atomic Cl adsorbed on Co/Si-terminated CoSi(100) precovered with 2.6 acac per nm², 1.56 nm² cell, acac: acetylacetonate by optB88-vdW//rev-vdW-DF2 (remark: the same calculation in rev-vdW-DF2 missed its lab check on clean surfaces) → surface binding energy of the adsorbate, Eb (negative if bound) -3.31 eV
amorphous Al2O3 with 7.2 OH per nm², reaction O-H* + Si2Cl6 → O-Si(SiCl3)Cl2* + HCl (first ligand exchange; SiCl3 = trichlorosilyl), 1.11 nm² cell by ωB97M-V//r2SCAN+rVV10 (remark: r2SCAN+rVV10 missed its lab check on barriers; a higher saddle may lie on the way; one patch of a glass that a learned potential made; other bonds change too) → transition-state energy relative to the adsorbed state 0.27 eV, ETS relative to separated reactants -1.23 eV, reverse reaction barrier relative to the adsorbed product state 0.58 eV, ΔE‡_overall, largest rise from any state to a subsequent one, desorption step included 0.41 eV
initially bare Ir(100), after adsorbing 10.2 O per nm², reaction H2O(g) → O(surface) + H2(g), 1.18 nm² cell by r2SCAN+rVV10 (remark: this method missed its lab check; a rebuilt layer, which a real surface needn't reach) → mean reaction energy between zero coverage and this coverage 0.58 eV
amorphous mixed oxide of indium, gallium and zinc in the atomic proportions 2:1:2, O atom (bonded to 2 Ga and 1 Zn; to 2 Ga and 2 Zn without the defect; 3.29 Å from the defect) at an O vacancy (charge 0; the missing O was bonded to 1 In and 3 Zn; nearest metals Zn at 1.5 Å, In at 1.9 Å, Zn at 2.3 Å, Zn at 2.5 Å and Zn at 3.7 Å) by r2SCAN meta-GGA (remark: not checked against measurements; a learned potential made the glass; with the core hole its sign may differ) → O 1s binding energy shift in the initial-state approximation, relative to the O mean in the pristine film -0.04 eV, initial-state O 1s core-level binding energy shift relative to the same atom in the defect-free structure 0.36 eV
interstitial H in non-crystalline In-Ti oxide of metal ratio In:Ti = 5:1, realization no. 4 of the 155-atom cell by HSE06 (relaxed in HSE06) + transition-state theory with r2SCAN prefactors (remark: a learned potential made the glass; the activation energy is too high, to judge by measurements on In-Ga-Zn oxides) → Ea from an Arrhenius fit of the defect diffusivity over 100–400 °C, charge state +1 0.97 eV, common logarithm of the pre-exponential diffusion constant D₀ in cm² s⁻¹, charge state +1, 100 to 400 °C -1.7
Sc-substituted polar orthorhombic ZrO2 with Sc on 12.5% of cation sites and 3.12% of the O sites vacant to compensate it, on a (001) polar-phase template at +2% epitaxial strain, in its own energetically favored orientation, one Zr28Sc4O62 quasirandom configuration by r2SCAN+rVV10 → average QTAIM atomic charge of Sc 2.12 e, average QTAIM atomic charge of Zr 2.68 e, average QTAIM atomic charge of O -1.35 e
4H-silicon carbide (P6_3mc, #186), substitutional As impurity at the Si site complexed with a substitutional Cl impurity at the C site, 4H polytype, charge +1, spin 1/2, on the hexagonal site of C and the hexagonal site of Si, about Cs symmetry, nucleus: Si with 4 C at 1.89 to 1.90 Å, 2.65 Å from the atom with the most spin by HSE06 hybrid DFT (remark: the isotropic part lacks core polarization) → smallest-magnitude principal value of the ²⁹Si hyperfine tensor 1.46 MHz, ²⁹Si A-tensor principal component of second-largest magnitude 1.49 MHz, ²⁹Si HF tensor principal value Aii (largest in magnitude) -2.79 MHz
Au (Fm-3m), Cu migration by the vacancy mechanism, on Au's site, paired with a vacancy of Au by optB86b-vdW on r2SCAN geometries (remark: the same calculation in r2SCAN missed its lab check on differences between solutes) → Q with thermal equilibrium vacancies 1.16 eV, diffusion activation energy at constant vacancy concentration 0.55 eV
amorphous oxide of Ga and Zn in the atomic ratio 1:1, Zn atom (bonded to 4 O; 2.50 Å from the defect) at interstitial H (charge +1; as a hydroxyl; nearest metals Ga at 2.4 Å, Zn at 2.5 Å, Ga at 2.6 Å, Zn at 3.1 Å and Zn at 3.1 Å) by r2SCAN meta-GGA (remark: such values missed their lab check; a learned potential made the glass; includes a lasting rearrangement of the glass) → C_Q(⁶⁷Zn) 18.5 MHz, EFG asymmetry parameter η 0.25
Q³ α-cristobalite SiO2(101) surface (4.9 SiOH nm⁻²), band of the antisymmetric deformation of CH3 bonded to N (12 modes per cell) at the reacting site after the step O-H* + Mo(NMe2)4 → O-Mo(NMe2)3* + HNMe2, cell covering 1.6 square nanometres by r2SCAN+rVV10 (remark: such values missed their lab check in r2SCAN+rVV10; the product may have lower forms) → intensity-weighted centroid of the harmonic frequencies 1475 cm-1, harmonic vibrational frequency upon H-to-D isotopic substitution 1061 cm-1
wurtzite AlN (P63mc), Mg on Al's site next to Zr on Al's site, charge -1, spin 1/2, about Cs symmetry, nucleus: Al with 4 N at 1.87 to 1.88 Å, 2.96 Å from the atom with the most spin, mean of 2 alike by HSE06 hybrid DFT → ²⁷Al quadrupolar coupling constant 2.88 MHz, EFG asymmetry parameter η 0.62, spin density integrated over the atom's Voronoi cell 0.018 electrons, site-projected net spin of s character (PAW sphere) 0.002 electrons, d-orbital spin population in the atom's PAW sphere 0.004 electrons
zircon-type hafnium silicate, substitutional P impurity at the Si site complexed with a substitutional Ti impurity at the Hf site, most stable geometry for each charge state by HSE06 hybrid DFT (remark: not checked against measurements) → E_f(strained) − E_f(unstrained) for q = +1 at EF = E_VBM, hydrostatic ΔV/V0 = -1.5% -192 meV, E_f(strained) − E_f(unstrained) for q = +1 at EF = E_VBM, hydrostatic ΔV/V0 = +1.5% 181 meV, ΔE_form (-2% biaxial strain, (001) plane, q = +1, EF at VBM) -420 meV, ΔE_form (+2% biaxial strain, (001) plane, q = +1, EF at VBM) 286 meV, change in defect formation energy at -1% strain under uniaxial stress along [100] for charge state +1, most favorable orientation, Fermi level at the VBM -94 meV, change in defect formation energy at +1% strain under uniaxial stress along [100] for charge state +1, most favorable orientation, Fermi level at the VBM 75 meV
W(110), with half a layer of O in threefold hollows (2×1), N atom (in C6H14N; bonded to 2 C, and to 2 W of the surface) of the adsorbed product of the step SiH3(NiPr2) → SiH3* + NiPr2*, coverage 0.88 per nm² by RPBE ΔSCF on r2SCAN+rVV10 geometries (remark: not checked against measurements; the product may have lower forms) → N 1s CLS (reference: N bonded to 2 C and Si in SiH3(NiPr2) gas, WF of the adsorbate-free surface added) -0.71 eV
(0001)-oriented β-Si3N4 with surface concentrations of 6.0 × 10¹⁴ NH2/cm² and 6.0 × 10¹⁴ NH/cm², N atom (in a molecule with no bond to the surface; bonded to 2 C and Si; accepting an H bond from N; one of 2 alike) of intact adsorbed SiH2(NEt2)2, θ = 0.67 nm⁻² by r2SCAN+rVV10 → length of the N–C bond 1.46 Å, length of the N–Si bond 1.72 Å, H···acceptor distance of the hydrogen bond accepted from N 2.35 Å, height relative to the topmost heavy atom of the surface before adsorption 3.1 Å
ordered Hf0.5Zr0.5O2 (Pc, #7), substitutional Ga impurity at the Hf site complexed with a substitutional N impurity at the O site, polar orthorhombic phase, Hf and Zr in alternate (001) planes, charge +3, spin 1/2, on the O site with 1 Hf and 2 Zr at a mean 2.11 Å, about C1 symmetry, nucleus: Zr with 7 O at 2.03 to 2.36 Å, 3.31 Å from the atom with the most spin by r2SCAN on HSE06 geometries → CQ(⁹¹Zr) -50.5 MHz, spin density integrated over the atom's Voronoi cell 0.011 electrons
gas-phase ion-pair formation e⁻ + MoOCl(NMe2) → MoOCl⁻ + NMe2⁺ (rearranged) + e⁻ by r2SCAN-D4//ωB97X-D3(BJ) (remark: not checked against measurements; a ground state's spin is unsure) → reaction threshold energy from thermochemistry at 0 K 7.98 eV
OH-terminated m-HfO2(-111) (terminal OH: 2.3 nm⁻², bridging OH: 2.3 nm⁻²), S atom (in F3S; bonded to 3 F, and to O of the surface) of reacted SF4 (split into F3S (on O) and F (on Hf)), θ = 0.76 nm⁻² by r2SCAN+rVV10 (remark: other products may be lower) → shortest S–F bond 1.58 Å, largest bond length d(S–F) 1.70 Å, S–O bond length to the surface 1.73 Å, height relative to the topmost heavy atom of the surface before adsorption 0.8 Å
amorphous mixed oxide of indium, gallium and zinc in the atomic proportions 3:1:1, O atom (bonded to 2 In and 1 Ga; 3.68 Å from the defect) at an O vacancy with one H 3.6 Å away (charge -1; as H on metal; the missing O was bonded to 3 In; the metals nearest to the vacant site are Ga at 1.7 Å, In at 1.7 Å, In at 2.3 Å, In at 3.1 Å and In at 3.1 Å) by r2SCAN meta-GGA (remark: such values missed their lab check; a learned potential made the glass; it may ionize in a larger cell; metals trap two of the electrons, and in HSE06 such forms are almost never as stable as charge +1) → ¹⁷O quadrupole coupling C_Q (eQV_zz/h) 4.92 MHz, EFG asymmetry parameter η 0.51
oxidative attack of CH3C(O)OOH on the Si–H bond of the SiGe model cluster SiH(GeH3)2-H in aqueous solution, 3 extra explicit waters, c(etchant) = 1 mol/L, oxidation in one step by PBE0-D3(BJ)/SMD//B3LYP-D4 (remark: this method missed its lab check; the change with temperature is unreliable; another saddle is lower in this method) → log10(k_Eyring/s⁻¹) per bond at 80 °C with 1 mol/L etchant -6.4
C interstitial near the amorphous Al2O3/amorphous InGaZn4O7 interface, d = 1.8 Å into a-InGaZn4O7 (interface 1), coordination 3 O for charge +4 and 1 O + 2 Zn for charge 0 by HSE06 hybrid DFT (remark: one site in one model; a metastable level; the glass itself may hold the carrier; not converged with the cell's size; its depth differs with its charge; this method missed its lab check; includes rebonding) → ε_vert(+2→+3) − E_VBM(a-InGaZn4O7) -0.15 eV, E_relax after vertical transition (+2 → +3) 1.83 eV, configuration coordinate displacement ΔQ for the +3/+2 transition 14.8 amu^½ Å
HfO2/SiO2 bilayer on (001) silicon, Si atom (bonded to 3 O at 1.62 to 1.69 Å and 1 Si at 2.38 Å; 1.3 Å from the defect's centre; 1.1 Å into the amorphous SiO2 from the SiO2/HfO2 interface nearest the channel's upper face) at an O vacancy (charge 0; 2.1 Å into the amorphous SiO2 from the SiO2/HfO2 interface nearest the channel's upper face) in a stack by HSE06 hybrid DFT (remark: one small model of the interface) → silicon partial atomic charge (IAO scheme, ground state) 1.29 e
HBr adsorbed on bare anatase TiO2(001), coverage 0.78 per nm², intact by rev-vdW-DF2//r2SCAN+rVV10 (remark: not checked against measurements; the real surface's reconstruction is left out; the surface is metastable, as it has a lower form; at best metastable, as a reacted form is lower in r2SCAN+rVV10; a bond of the surface opens) → adsorption energy, negative when adsorption is favourable -0.45 eV
amorphous In-Zn oxide (In:Zn = 1:1), O atom (bonded to 2 In and 2 Zn; 3.35 Å from the defect) (the lower in shift of 2 such) at an O vacancy (charge 0; the missing O was bonded to 1 In and 2 Zn; nearest metals Zn at 1.7 Å, In at 1.8 Å, Zn at 2.3 Å, Zn at 3.4 Å and Zn at 3.5 Å) by r2SCAN meta-GGA (remark: not checked against measurements; a learned potential made the glass; the structure isn't a minimum in HSE06; with the core hole its sign may differ) → O 1s binding energy shift in the initial-state approximation, relative to the O mean in the pristine film -0.10 eV, initial-state O 1s core-level binding energy shift relative to the same atom in the defect-free structure -0.15 eV
gaseous Mo(vtms)(CO)4, name: tetracarbonyl(vinyltrimethylsilane)molybdenum by ωB97M-V//ωB97X-D3(BJ) → contribution of carbon 2p atomic orbitals to the molecular orbital holding the excess electron in the relaxed anion 51 %, contribution of molybdenum 4d atomic orbitals to the molecular orbital holding the excess electron in the relaxed anion 22 %, contribution of oxygen 2p atomic orbitals to the molecular orbital holding the excess electron in the relaxed anion 13 %, residual weight of the relaxed anion's extra-electron orbital after projecting out the occupied free-atom shells 6 %, r_rms of the extra electron's orbital in the relaxed anion 2.3 Å
Ga7AlAs8 (F-43m), Ir on Al's site, an ordered alloy by r2SCAN meta-GGA → minimum Ir–As interatomic distance in charge state -2 2.39 Å, displacement of Ir from the lattice site in charge state -2 0.13 Å
SiCl2* → SiCl* + Cl* on C-precovered, Si-terminated Mo3Si(110) (8.9 C/nm²), 1.35 nm² of surface per periodic cell by harmonic transition-state theory on rev-vdW-DF2 (remark: this method missed its lab check on clean surfaces' barriers; the surface itself rearranges; an adsorbed state may be short-lived; the saddle has no imaginary mode on a rigid slab; may include a further rebuilding of the surface) → log10 of the forward rate coefficient in s⁻¹ at 200 °C 7.5, log10 of the forward rate coefficient in s⁻¹ at 300 °C 8.5, log10 of the forward rate coefficient in s⁻¹ at 400 °C 9.2
purple plague (Fm-3m, #225), suspended 0.83 nm diameter [100]-oriented nanowire, Al12Au6 per period, 18 atoms in total by PBEsol on rescaled r2SCAN geometries (remark: not checked against measurements) → per-atom excess energy E_exc vs. bulk (0 K) 0.825 eV atom⁻¹, excess energy per unit nominal surface area at 0 K 1.52 J/m²
tantalum carbide (Fm-3m, #225), vacancy-mediated migration of Be, C-site substitutional–vacancy pair, vacancy also on the C site by PBEsol on r2SCAN geometries (remark: not checked against measurements; activation energies built on it missed their lab check) → Em (3D) 2.71 eV, peak energy of the highest impurity–vacancy exchange step, measured from the most strongly bound impurity–vacancy pair 2.65 eV
gas-phase protolysis SiH2(N(CH3)2)(NH2) + NH3 → SiH(N(CH3)2)(NH2)2 + H2 by transition-state theory with Eckart tunneling on ωB97M-V//ωB97X-D3(BJ) (remark: this method missed its lab check on rates) → log10 k at 100 °C (high-pressure limit, k in cm³ molecule⁻¹ s⁻¹) -32.7, log10 k at 200 °C (high-pressure limit, k in cm³ molecule⁻¹ s⁻¹) -29.0, log10 k at 300 °C (high-pressure limit, k in cm³ molecule⁻¹ s⁻¹) -26.4, log10 k at 400 °C (high-pressure limit, k in cm³ molecule⁻¹ s⁻¹) -24.6
Si(100)-2×1 with the dangling bond of every dimer atom saturated by one H, etch step (*Si)SiI3 → *SiI + SiI2(g) (SiI2 leaving; once the site has reacted with 2 HI), computational cell spanning 1.18 nm² in the surface plane by rev-vdW-DF2//r2SCAN+rVV10 (remark: r2SCAN+rVV10 missed its lab check on desorption; may include the relief of strain in an etched pit) → energy of reaction to form the isolated products 1.37 eV, energy required to desorb the volatile reaction product 0.67 eV
fully strained Si0.5Ge0.5 on Si(001), Ge atom (bonded to 2 Si at 2.42 to 2.47 Å and 1 Ge at 2.45 Å; 2.1 Å from the defect's centre; 6.4 Å into the Si0.5Ge0.5 from the interface) at a Ge vacancy (charge -1; spin moment 1 μB; 7.8 Å into the Si0.5Ge0.5 from the interface) in a stack by PBEsol ΔSCF on HSE06 geometries (remark: atoms' shifts narrowly missed their lab check; one small model of the interface) → initial-state part of the defect-induced Ge 2p BE shift (same atom, with vs. without the defect) -0.54 eV, contribution of final-state screening to the germanium 2p XPS shift compared with the same atom without the defect -0.19 eV
niobium disilicide (P6_222, #180), free-standing (0001) slab, 1.76 nm thick,, 8-atomic-layer film with current flowing along [10-10] at 300 K by r2SCAN meta-GGA (remark: not checked against measurements) → ballistic conductance per unit width G/W 8.84 G₀/nm, ballistic conductance per unit cross-sectional area 0.390 ×10¹⁵ S/m², ballistic conductance per area normalized to the bulk value 1.13, electrical conductivity normalized to the bulk value for the same constant relaxation time 0.785